At the HSE06 level, RaSiF6 (R-3m) shows a formation energy of -3.68 eV per atom.
At the PBE level, iron monoboride (FeB) (I41/amd) shows a formation energy of -0.39 eV per atom. Measurements on FeB (Pnma) find a formation enthalpy of -71.13 kJ/mol, or -0.3686 eV/atom (298 K).
According to r²SCAN+rVV10, Ba3SnI2 (C2/m) has a formation energy of -1.45 eV per atom.
According to PBE0, cubic cesium strontium chloride (Pm-3m) has a formation energy of -2.47 eV per atom.
According to r²SCAN+rVV10, Li2MgSnSe4 (P2/m) has a formation energy of -1.03 eV per atom.
According to r²SCAN, PdPb7 (I4/m) has a formation energy of -0.08 eV per atom.
At the r²SCAN level, Na3Zn2SbO6 (C2/m) shows a formation energy of -1.78 eV per atom.
According to r²SCAN+rVV10, Cs3W2I9 (R3m) has a formation energy of -0.83 eV per atom.
According to r²SCAN, PdF2 (Pa-3) has a formation energy of -1.41 eV per atom. As measured, PdF2 (Pa-3) has a formation enthalpy of -495 kJ/mol (cubic (fluorite-type)).
According to r²SCAN, ScIr3Si2 (Imma) (NM calculation) has a formation energy of -0.92 eV per atom.
According to r²SCAN+U, CdFe2OCl6 (R-3) has a formation energy of -1.19 eV per atom.
According to r²SCAN+rVV10, orthorhombic calcium tin oxide has a formation energy of -2.58 eV per atom.
At the r²SCAN level, TiFeAlC (P4/nmm) shows a formation energy of -0.51 eV per atom.
According to r²SCAN, silver(I) chromate (Ag2CrO4) (Pnma) has a formation energy of -1.18 eV per atom. Experiment gives it a formation enthalpy of -712.1 kJ/mol (298 K).
At the r²SCAN+rVV10 level, inverse spinel nickel aluminum oxide (Imma) shows a formation energy of -2.74 eV per atom. Experiment gives NiAl2O4 (cubic, Fd-3m) a formation enthalpy of -1939 kJ/mol (298 K).
According to r²SCAN, K3CoAs2 (C2/m) has a formation energy of -0.34 eV per atom.